Calculated properties

C16H8O3 in No. 2 | r2SCAN+rVV10 | mean electron effective mass 4.10 m_e
C15H8Br2O3 in P-1 | r2SCAN+rVV10 | mean electron effective mass 22.00 m_e